{"compound": "BaIr2B2", "space_group": "I4/mmm, no. 139", "method": "HSE06+SOC", "undoped Seebeck coefficient at room temperature in the density-of-states scattering model [μV K⁻¹]": 3, "undoped Seebeck coefficient at 600 K in the density-of-states scattering model [μV K⁻¹]": 5, "undoped Seebeck coefficient at 900 K in the density-of-states scattering model [μV K⁻¹]": 7}